Simulation summary

Crystal  System  Functional  Remark  Result
a-SiO₂ (4.1 OH/nm²)  reaction C6H4N3* + H2 → benzotriazole + H* at a full inhibitor layer of benzotriazole (bound by benzotriazole + OH* → C6H4N3* + H2O; 2.1 per nm²), 10 Pa gas pressure, 1.45 nm² cell  transition-state theory on r²SCAN+rVV10  this method missed its lab check on layers' densities and losses; one patch of a glass that a learned potential made; the slab has a lower form  log10 of the net rate per site in s⁻¹, ignoring competing reactions (150 °C) -16.0; log10 of the net rate per site in s⁻¹, ignoring competing reactions (250 °C) -12.5; log10 of the net rate per site in s⁻¹, ignoring competing reactions (350 °C) -10.1; log10 of the net rate per site in s⁻¹, ignoring competing reactions (450 °C) -8.4
gas-phase dissociation MgCpH⁻ → MgH⁻ + Cp  -  ωB97M-V//ωB97X-D3(BJ)  not checked against measurements; more diffuse functions might bind the anion more; the ion is at best metastable  dissociation energy at 0 K 2.58 eV